DFT results

Compound	Symmetry	Theory	net spin moment [μ_B/atom]
Sb5O7I	P-62c, no. 190	r²SCAN+rVV10	0.0
Rb5TlS4	P-42m, no. 111	DFT-r2SCAN	0.0